DFT results

crystal; case; theory; remark; segregation energy from a substitutional site in bulk Mo (negative if bound) (most stable site) [eV]
Hf at the Σ13 (431)[-111] symmetric tilt grain boundary in bcc Mo; one solute atom per 1.01 nm²; RPBE; the same calculation in r2SCAN missed its lab check; -0.71